Computed values

Task: estimate the r2SCAN result for a (001) slab of orthorhombic TaIr (Pmma).
Answer: surface energy 2.63 J/m2

Task: estimate the r2SCAN result for a (210) slab of cubic K₂NbSbO₆ (Fm3̄m).
Answer: surface energy 1.19 J/m2

Task: estimate the r2SCAN+rVV10 result for Mg2PbAs2 (Pnma).
Answer: net magnetic moment 0.00 μB/atom

Q: What does r2SCAN give for cubic ZrNi₄Zn (F4̄3m)?
A: The density is 8.60 g/cm³, the energy above competing phases is -21 meV/atom, the cohesive energy is 4.70 eV/atom and the states at Fermi level is 0.57 per eV per atom.

Task: estimate the HSEsol result for rhombohedral lithium metavanadate (LiVO₃) (R3c).
Answer: net magnetic moment 0.00 μB/atom

Q: What does r2SCAN give for rhombohedral AlBPN (R3m)?
A: The volume is 11.5 Å³/atom.

Task: estimate the r2SCAN result for Sr4TiTa3O12 (Im-3m).
Answer: bulk modulus 193 GPa

Q: What does HSE06 give for Ga5Al7O17 (Cm)?
A: The calculated least direct gap is 4.39 eV.

Task: estimate the r2SCANh result for orthorhombic Zn₃ZrTi₂N₆ (Cmc2₁) (remark: without LO-TO splitting).
Answer: highest zone-center phonon frequency 761 cm-1

Q: What does PBEsol give for tetragonal Sr₄RuSi (P4/nmm) (remark: the magnetic order is undecided)?
A: The largest atomic moment is 0.06 μB, the magnetisation is 0.02 T and the size of the spin polarisation at Fermi level is 4 %.

Task: estimate the r2SCAN result for monoclinic Na₂CuAsSe₂S₂ (C2).
Answer: volume 23.3 Å³/atom

Q: What does r2SCAN+rVV10 give for a (310) slab of tetragonal Tb₂MnVO₈ (I4̄m2)?
A: The surface energy is 0.97 J/m2.

Q: What does r2SCAN+U give for triclinic PdCr₂F₈ (P1̄)?
A: The net magnetic moment is 0.00 μB/atom.

Q: What does r2SCAN+rVV10 give for tetragonal MnAlSi (P4/mmm)?
A: The volume is 11.8 Å³/atom.

Task: estimate the r2SCAN+rVV10 result for CaGeAs2 (I-42d).
Answer: volume 25.1 Å³/atom

Q: What does r2SCAN give for orthorhombic ordered Na₀.₅Li₀.₅N (Pnma)?
A: The bulk modulus is 52 GPa.